DFT results

tetragonal ordered Ta0.5Nb0.5Te4 (No. 89) by PBE0 (remark: doubtful: it includes the strain energy of another functional's geometry) → mixing enthalpy with respect to P4/mcc TaTe4 and P4/mcc NbTe4 -1.230 meV atom⁻¹